First-principles data

| crystal | case | method | smallest eigenvalue of the on-site force-constant matrix of Cu [eV/Å²] | middle eigenvalue of the on-site force-constant matrix of Cu [eV/Å²] | on-site IFC of Cu (stiffest axis) [eV/Å²] |
|---|---|---|---|---|---|
| alpha-alumina | interstitial Cu atom, net charge: +2, unpaired electrons: 1 | DFT-r2SCAN | 15.0 | 19.7 | 29.5 |